Q: What does r²SCAN on PBEsol geometries give for anti-site disordering in tetragonal MoSi₂ (space group I4/mmm, no. 139) (long-range atomic order 0.50, ordered limit 1, random limit 0) (remark: run without spin, though such a defect may be magnetic; the lattice partly rebuilt itself on relaxing; a cell changed shape, which a film might not allow)?
A: The Fermi-level DOS per atom is 0.34 states/(eV atom) and the ΔE per atom with respect to the ideal crystal is 0.456 eV/atom.

Task: estimate the LDA on PBEsol geometries result for randomly placed Ti vacancies in TiSi (space group Pnma) (3.1 per 100 lattice sites, or 6% of the Ti sites).
Answer: Fermi-level DOS per atom 0.48 states/(eV atom)

Task: estimate the RPBE on rescaled r²SCAN geometries result for a freestanding 0.67-nm-thick (112)-oriented thin film of tetragonal TaAs (space group I4₁md, no. 109) (asymmetric slab of 6 atomic layers, Ta-terminated top surface) (remark: functionals differ widely on its moments).
Answer: Fermi-level DOS per atom 0.669 states/(eV atom)

Q: What does PBEsol give for randomly distributed Si vacancies in tetragonal Mo₅Si₃ (space group I4/mcm, no. 140) (defect-to-lattice-site ratio 6.2:100, corresponding to 17% of the silicon positions)?
A: The Fermi-level DOS per atom is 0.67 states/(eV atom).

Q: What does r²SCAN on PBEsol geometries give for randomly placed Al atoms on W sites in W2N (space group I41/amd) (6.2 per 100 lattice sites, or 9% of the W sites)?
A: The Fermi-level DOS per atom is 0.43 states/(eV atom).

Q: What does PBEsol give for randomly distributed Al vacancies in hexagonal Al₃Ir (space group P6₃/mmc, no. 194) (defect-to-lattice-site ratio 6.2:100, corresponding to 8% of the aluminum positions) (remark: the perfect host distorts too)?
A: The Fermi-level DOS per atom is 0.19 states/(eV atom).

Task: estimate the PBEsol + non-self-consistent spin-orbit coupling on rescaled r²SCAN geometries result for a freestanding 3.94-nm-thick (100)-oriented thin film of cubic Mo (space group Im-3m, no. 229) (25 ML thick).
Answer: Fermi-level DOS per atom 0.631 states/(eV atom)

Task: estimate the PBEsol + non-self-consistent spin-orbit coupling on rescaled r²SCAN geometries result for a freestanding 0.67-nm-thick (110)-oriented thin film of cubic W (space group Im-3m, no. 229) (3 ML thick).
Answer: Fermi-level DOS per atom 0.956 states/(eV atom)

Task: estimate the PBEsol result for a freestanding [0001]-oriented nanowire, 0.58 nm in diameter, of hexagonal Co (space group P6₃/mmc, no. 194) (10 atoms per period) (remark: a lower magnetic state may have been missed).
Answer: Fermi-level DOS per atom 1.56 states/(eV atom)

Task: estimate the PBEsol on rescaled r²SCAN geometries result for a free-standing 0.21 nm thick (110) film of RuAl (space group Pm-3m) (1 atomic layer).
Answer: Fermi-level DOS per atom 0.991 states/(eV atom)

Q: What does PBEsol on rescaled r²SCAN geometries give for a free-standing 0.99 nm thick (110) film of CuAl2 (space group I4/mcm) (9 atomic layers, both faces Al-terminated and cut 1.35 Å above the next Al layer, with 4.9 H atoms/nm² adsorbed in an ordered layer on the top face)?
A: The density of states at the Fermi energy per conductor atom is 0.377 states/(eV atom).

Task: estimate the PBEsol result for randomly distributed substitutional Al on Mo sites in tetragonal Mo₂N (space group I4₁/amd, no. 141) (defect-to-lattice-site ratio 3.1:100, corresponding to 5% of the molybdenum positions) (remark: the perfect host distorts too; even the perfect host changes shape in PBEsol, so it may not keep this structure).
Answer: Fermi-level DOS per atom 0.57 states/(eV atom)

Task: estimate the LDA on PBEsol geometries result for hydrogen atoms inserted at random interstitial positions in hexagonal Ru (space group P6₃/mmc, no. 194) (N_defects/N_sites = 3.1/100).
Answer: Fermi-level DOS per atom 0.89 states/(eV atom)

Task: estimate the PBEsol on rescaled r²SCAN geometries result for a free-standing 0.48 nm diameter [110] nanowire of RuSi (space group Pm-3m) (6 atoms per repeat, as Ru3Si3).
Answer: smeared DOS at EF (Fermi level inside the gap) 0.245 states/(eV atom)

Q: What does RPBE on rescaled r²SCAN geometries give for a freestanding 0.64-nm-thick (001)-oriented thin film of orthorhombic TiSi₂ (space group Fddd, no. 70) (thickness of 3 atomic layers, top surface covered by an ordered layer of adsorbed chlorine at 5.1 atoms nm⁻², lattice parameters ordered a < b < c)?
A: The density of states at the Fermi energy per conductor atom is 0.874 states/(eV atom).

Q: What does r²SCAN on PBEsol geometries give for anti-site disordering in rhombohedral Al₅Mo (space group R-3c, no. 167) (long-range atomic order -0.01, ordered limit 1, random limit 0) (remark: a cell changed shape, which a film might not allow)?
A: The Fermi-level DOS per atom is 0.45 states/(eV atom) and the ΔE per atom with respect to the ideal crystal is 0.173 eV/atom.